Simulation summary

* SnBrI in Pnma, no. 62, +1.5% biaxial strain in the (001) plane: rVV10 volume 35.2 Å3/atom